Crystal	Symmetry	Case	Theory	Calculated lowest direct bandgap [eV]
trigonal Cd3HgS2Te2	No. 156	-1% uniaxial strain parallel to [0001]	hybrid DFT (HSE06)	0.275